DFT results

We ran HSEsol on Be2PdS3 [P-4m2] and found that its mean atomic volume is 15.4 Å³/atom.
When BaMn3O4 [P21/m] is calculated with r²SCAN+U, the energy by which FM order is favored over the best competing order is -126 meV per magnetic atom.
We ran r2SCAN on NaY2CuS4 [Cmcm] and found that its mean atomic volume is 21.6 Å³/atom.
We ran r²SCAN+U on Mn7O8 [I-4] and found that its magnetization M is 0.33 Bohr magnetons per atom.